orthorhombic aluminum molybdate; MPB, on r2SCAN with the gap of HSE06; shortest anomalous-dispersion wavelength λ$_{min}$ of a waveguide 726 nm
potassium dimolybdate [No. 2]; MPB, on r2SCAN with the gap of HSE06; shortest anomalous-dispersion wavelength λ$_{min}$ of a waveguide 726 nm
Pb5ZrTi4O15 [Cmm2]; MPB, on r2SCAN with the gap of HSE06; shortest anomalous-dispersion wavelength λ$_{min}$ of a waveguide 585 nm
SnAl$_2$Te [No. 122]; MPB, on r2SCAN+rVV10 with the gap of HSE06; shortest anomalous-dispersion wavelength λ$_{min}$ of a waveguide 845 nm
tribarium silicate [No. 140], gap: G0W0; MPB, on r2SCAN with the gap of G₀W₀@r2SCAN; shortest anomalous-dispersion wavelength λ$_{min}$ of a waveguide 569 nm
Zn$_2$SiTe$_4$ [No. 121]; MPB, on r2SCAN+rVV10 with the gap of HSE06; shortest anomalous-dispersion wavelength λ$_{min}$ of a waveguide 766 nm
NbTlB$_2$O$_6$ [No. 33]; MPB, on r2SCAN with the gap of HSE06; shortest anomalous-dispersion wavelength λ$_{min}$ of a waveguide 713 nm
ordered MgTe$_{0.75}$Se$_{0.25}$ [No. 215]; MPB, on r2SCAN+rVV10 with the gap of HSE06; shortest anomalous-dispersion wavelength λ$_{min}$ of a waveguide 786 nm
double perovskite strontium yttrium tantalate; MPB, on r2SCAN with the gap of HSE06; shortest anomalous-dispersion wavelength λ$_{min}$ of a waveguide 599 nm